Simulation summary

DD-r2SCAN gives an O self-interstitial paired with In substituting for Ga in beta-gallium oxide (space group C2/m) (lowest formation energy configuration for each q) (remark: not checked against measurements) a relaxation volume (charge -2, Fermi level at the valence band top) of 14.5 Å³, a relaxation volume (charge -2, Fermi level at the conduction band bottom) of 0.1 Å³, a slope of the formation energy with tensile biaxial strain in the (001) plane (charge -2, Fermi level at the valence band top) of -223 meV/% and a slope of the formation energy with tensile strain under uniaxial stress along [100] (charge -2, Fermi level at the valence band top) of 58 meV/%.
HSE predicts that a Si self-interstitial paired with substitutional Bi in silicon (lowest formation energy configuration for each q) has a relaxation volume (charge 0) of 26.2 Å³, a slope of the formation energy with tensile biaxial strain in the (001) plane (charge 0, minimum over orientations) of -313 meV/%, a slope of the formation energy with tensile biaxial strain in the (001) plane (charge 0, maximum over orientations) of 20 meV/%, a slope of the formation energy with tensile strain under uniaxial stress along [110] (charge 0, minimum over orientations) of -191 meV/% and a slope of the formation energy with tensile strain under uniaxial stress along [110] (charge 0, maximum over orientations) of 10 meV/%.
DD-r2SCAN gives Ga substituting for Al paired with F substituting for O in θ-alumina (space group C2/m) (lowest formation energy configuration for each q) (remark: not checked against measurements) a relaxation volume (charge -1, Fermi level at the valence band top) of 7.0 Å³, a relaxation volume (charge -1, Fermi level at the conduction band bottom) of -0.3 Å³, a slope of the formation energy with tensile biaxial strain in the (001) plane (charge -1, Fermi level at the valence band top) of -141 meV/% and a slope of the formation energy with tensile strain under uniaxial stress along [100] (charge -1, Fermi level at the valence band top) of -38 meV/%.
HSEsol gives Zr substituting for In paired with Zn substituting for In in bixbyite indium oxide (space group Ia3̄) (lowest formation energy configuration for each q) (remark: the pair may not be bound; not checked against measurements) a relaxation volume (charge +2, Fermi level at the valence band top) of -1.5 Å³ and a relaxation volume (charge +2, Fermi level at the conduction band bottom) of 9.7 Å³.
r²SCAN predicts that substitutional Cr in diamond (carbon) (lowest formation energy configuration for each q) has a relaxation volume (charge -1, Fermi level at the valence band top) of 10.2 Å³, a relaxation volume (charge -1, Fermi level at the conduction band bottom) of 9.4 Å³, a slope of the formation energy with tensile biaxial strain in the (001) plane (charge -1, Fermi level at the valence band top, minimum over orientations) of -542 meV/%, a slope of the formation energy with tensile biaxial strain in the (001) plane (charge -1, Fermi level at the valence band top, maximum over orientations) of -460 meV/%, a slope of the formation energy with tensile strain under uniaxial stress along [110] (charge -1, Fermi level at the valence band top, minimum over orientations) of -267 meV/% and a slope of the formation energy with tensile strain under uniaxial stress along [110] (charge -1, Fermi level at the valence band top, maximum over orientations) of -227 meV/%.
HSE predicts that Ir substituting for Ge in rutile germanium dioxide (space group P4₂/mnm) (lowest formation energy configuration for each q) (remark: not checked against measurements) has a relaxation volume (charge 0) of 4.4 Å³.
HSE predicts that S substituting for O paired with Mg substituting for Hf in monoclinic hafnium oxide (lowest formation energy configuration for each q) (remark: not checked against measurements) has a relaxation volume (charge -2, Fermi level at the valence band top) of 7.1 Å³, a relaxation volume (charge -2, Fermi level at the conduction band bottom) of 7.0 Å³, a slope of the formation energy with tensile biaxial strain in the (001) plane (charge -2, Fermi level at the valence band top) of -273 meV/% and a slope of the formation energy with tensile strain under uniaxial stress along [100] (charge -2, Fermi level at the valence band top) of -97 meV/%.
HSE gives Sb on Si's site next to a vacancy of Si in 3C-SiC (space group F-43m) (in the lowest form on its migration path) (remark: not checked against measurements) a relaxation volume (charge 0) of -1.5 Å³.
HSE predicts that Y substituting for Hf paired with F substituting for O in ordered Hf₀.₅Zr₀.₅O₂ (space group Pc) (ordered alloy, ground-state structure in each charge state) (remark: not checked against measurements) has a relaxation volume (charge 0) of 6.8 Å³, a slope of the formation energy with tensile biaxial strain in the (001) plane (charge 0) of -114 meV/% and a slope of the formation energy with tensile strain under uniaxial stress along [100] (charge 0) of -38 meV/%.
HSE gives S substituting for N paired with Ge substituting for Al in aluminum nitride (lowest formation energy configuration for each q) (remark: not checked against measurements) a relaxation volume (charge 0) of 17.5 Å³, a slope of the formation energy with tensile biaxial strain in the (001) plane (charge 0) of -274 meV/%, a slope of the formation energy with tensile strain under uniaxial stress along [100] (charge 0, minimum over orientations) of -102 meV/% and a slope of the formation energy with tensile strain under uniaxial stress along [100] (charge 0, maximum over orientations) of -95 meV/%.
DD-r2SCAN gives interstitial F paired with Fe substituting for Ga in gallium nitride (lowest formation energy configuration for each q) (remark: not checked against measurements) a relaxation volume (charge -1, Fermi level at the valence band top) of 9.3 Å³, a relaxation volume (charge -1, Fermi level at the conduction band bottom) of 3.3 Å³, a slope of the formation energy with tensile biaxial strain in the (001) plane (charge -1, Fermi level at the valence band top) of -158 meV/%, a slope of the formation energy with tensile strain under uniaxial stress along [100] (charge -1, Fermi level at the valence band top, minimum over orientations) of -54 meV/% and a slope of the formation energy with tensile strain under uniaxial stress along [100] (charge -1, Fermi level at the valence band top, maximum over orientations) of -51 meV/%.
DD-r2SCAN predicts that a vacancy on the Sb sublattice paired with a Ga antisite on the Sb site in gallium antimonide (lowest formation energy configuration for each q) (remark: not checked against measurements) has a relaxation volume (charge -1, Fermi level at the valence band top) of -23.8 Å³, a relaxation volume (charge -1, Fermi level at the conduction band bottom) of -47.0 Å³, a slope of the formation energy with tensile biaxial strain in the (001) plane (charge -1, Fermi level at the valence band top, minimum over orientations) of 55 meV/%, a slope of the formation energy with tensile biaxial strain in the (001) plane (charge -1, Fermi level at the valence band top, maximum over orientations) of 147 meV/%, a slope of the formation energy with tensile strain under uniaxial stress along [110] (charge -1, Fermi level at the valence band top, minimum over orientations) of 11 meV/% and a slope of the formation energy with tensile strain under uniaxial stress along [110] (charge -1, Fermi level at the valence band top, maximum over orientations) of 132 meV/%.